Simulation summary

Mg2Ir5CoB2 (space group P4/mbm), neutral vacant Ir site (4-fold site), 40-atom cell, from the pure elements by r²SCAN -> formation energy 2.10 eV
ZrTiSi2Se2 (space group P4mm), neutral Se-on-Si antisite, 24-atom cell, from the pure elements by PET-OMat-S (machine-learned potential) -> formation energy 0.45 eV
monoclinic Ba2CuSi2O7, neutral vacant Ba site, 24-atom cell, from the pure elements by HSE06 (remark: doubtful: it includes the strain energy of another functional's geometry) -> formation energy 10.56 eV
antimony phosphide (SbP) (space group P-1), neutral native P interstitial, 36-atom cell, Sb-rich by rVV10 (remark: doubtful: a label or description may not fit the structure that was computed) -> formation energy 0.97 eV
GaAlAs2 (space group P3m1), neutral vacant Al site (site 2 of 3), 36-atom cell, from the pure elements by GGA-PBEsol -> formation energy 3.71 eV
GaGe2Sb (space group I-42d), neutral Sb-on-Ga antisite defect, 32-atom cell, from the pure elements by r²SCAN (remark: doubtful) -> formation energy 1.72 eV
Hf4ZrC2N3 (space group I4mm), neutral C-on-N antisite defect (site 3 of 3), 50-atom cell, from the pure elements by r²SCAN -> formation energy 1.18 eV
AuInSb (space group F-43m), neutral Sb vacancy, 48-atom cell, from the pure elements by PET-OMat-S (machine-learned potential) -> formation energy -0.16 eV
SrHOI (space group C2/m), neutral vacant O site, 32-atom cell, from the pure elements by SevenNet-l3i5 (machine-learned potential) -> formation energy 4.16 eV
SrMgInAl2 (space group Imm2), neutral Mg-on-Al antisite (8-fold site), 25-atom cell, from the pure elements by GGA-PBEsol -> formation energy 0.14 eV
Cd5Hg2ZnS8 (space group Cm), neutral Zn-on-Hg antisite (site 2 of 2), 48-atom cell, from the pure elements by HSE06 (remark: doubtful: it includes the strain energy of another functional's geometry) -> formation energy -1.39 eV
FeCoNiAl (space group F-43m), neutral vacant Co site, 32-atom cell, from the pure elements by r²SCAN -> formation energy 1.06 eV
SrRuCuO5 (space group C2/c), neutral vacant Cu site, 32-atom cell, from the pure elements by HSE06 (remark: doubtful: it includes the strain energy of another functional's geometry) -> formation energy 1.50 eV
TaW2Mo (space group Pmmm), neutral vacant W site (next to 4 Mo and 4 W), 32-atom cell, from the pure elements by PET-OMat-S (machine-learned potential) -> formation energy 4.47 eV
Ca3Pt3Cu (space group Cmcm), neutral Cu vacancy, 42-atom cell, from the pure elements by GGA-PBEsol -> formation energy 1.01 eV
TaCo (space group P63/mmc), neutral Ta-on-Co antisite defect, 36-atom cell, Co-rich by r²SCAN -> formation energy 1.00 eV